Simulation summary

Ti in Fm-3m by revPBE → density of states within about 0.2 eV of the Fermi level 1.726 states/eV per atom, mean Fermi velocity 3.342 10⁵ m/s
A15 Ti₃Ir, Pd_{Ir}, 1 out of 8 by PBEsol (remark: doubtful: it includes the strain energy of another functional's geometry) → substitution energy 0.9 eV
anti-ThCr2Si2-type La₂BiO₂, V_{La} (q = 0), 25 atoms per supercell by r2SCAN → mean outward shift of the defect site's first shell of neighbours 0.179 Å, largest shift of a host atom 0.456 Å
ilmenite sodium niobate by PBEsol+D3(BJ)-ATM → bulk modulus 90 GPa [lab value: NaNbO3 (Pbcm): bulk modulus = 157.5 GPa (298 K)]
fcc palladium, (111) surface plane, film thickness 6.7 Å by RPBE → density of states within about 0.2 eV of the Fermi level 2.355 states/eV per atom
orthorhombic W₃GeSi₅ in Fmm2, Al_{Si} (next to 3 Ge, 2 Si and 5 W), 1 out of 15 by r2SCAN → density of states within about 0.4 eV of the Fermi level 0.160 states/eV per atom
rhombohedral ordered MoSe₁.₇₅S₀.₂₅ in R3m, 2D sheet, layer count 2 by r2SCAN+D3(BJ) → mean distance to the nearest neighbour 2.484 Å, height between the outermost atoms 9.849 Å, mean spacing of the layers 6.489 Å
ZrVC2 in P4/mmm by PET-OMat-S (machine-learned potential) → volume 11 Å³/atom
trigonal SnGe₂ in P3m1, Fᵢ (q = 0), 24 atoms per supercell by r2SCAN → largest shift of a host atom 0.034 Å
In2TeSe in C2/m by LDA → electron effective mass 0.15 m_e
ZrSnS4 in P2/m, sheet, 1 layer by r2SCAN → electron affinity 6.3 eV
monoclinic Cu₄BiAs₃S₄ in Pm by PET-MAD-S 1.6 (machine-learned potential) → volume 20 Å³/atom
Cs2Te in Pnma, (001) surface, 11.4 Å film by PBEsol → mean distance to the nearest neighbour 3.656 Å, distance between the film's outermost nuclei 9.461 Å, shortest distance between two atoms 3.600 Å
trigonal ordered NbWS₂.₅Se₁.₅ in P3m1, I_{Se} (site 2 of 3), 1 out of 9 by PBE+D3(BJ) (remark: doubtful) → density of states within about 0.4 eV of the Fermi level 0.337 states/eV per atom
K2Sb4S7 in C2/c, neutral S vacancy (site 1 of 4), 26-atom cell, from the pure elements by PBEsol → formation energy 1.4 eV
SrCaBr4 in R-3m by PBE → formation energy -2.1 eV/atom
triclinic ordered NbAs₀.₅P₀.₅ in P1, Ti_{Nb} (site 2 of 4), 1 out of 12 by PET-OMAD-S (machine-learned potential) → substitution energy -0.3 eV
rhombohedral graphite (carbon), P_{C}, -0.75% biaxial strain in the (0001) plane, 1/32 doping by rev-vdW-DF2 → lattice constant a 2.447 Å, lattice constant c 10.79 Å, mean distance from the doped site to its 3 nearest neighbours 1.698 Å, change in volume per atom 8.945 %
NaNbSe2 in P63/mmc, (11-20) surface, 5.3 Å film by PBEsol → work function 4.1 eV
ZnO in P42/mnm, (100) surface, 5.5 Å film by PBEsol → electron affinity 4.1 eV [lab value: ZnO (P63mc): electron affinity = 4.5 eV]
hexagonal YFeNiPt₃ in P6̄m2 by SevenNet-0 (machine-learned potential) → elastic constant C44 32.04 GPa, highest zone-centre vibration of the computed cell 238.2 cm⁻¹, Poisson's ratio (Hill average) 0.359, longitudinal speed of sound in a polycrystal 4.047 km/s, transverse speed of sound in a polycrystal 1.896 km/s, elastic Debye temperature 247.0 K
orthorhombic YAl₇N₈ in Cmmm, C_{N} (site 2 of 3), 6.25% C doping by PBE (remark: doubtful: the moment doesn't fit the electron count, so bands are partly filled on this k-mesh) → calculated widest gap near the Fermi level 2.703 eV, calculated gap between filled and empty levels 0.000 eV
rhombohedral NaBiSSe in R3m by PBE+D3(BJ) → calculated smallest direct gap 1.508 eV
3C-SiC in F-43m, (110) surface, 15.4 Å film, hydrogen-capped by HSE06@PBE → ionization potential 5.7 eV